Calculated properties

Formula & Space group & Theory & Calculated least direct gap slope with log volume [eV] & Hydrostatic bulk modulus [GPa] \\
\hline
CsZr2(AsO4)3 & R-3c & r2SCAN meta-GGA & -4.24 & 84.1 \\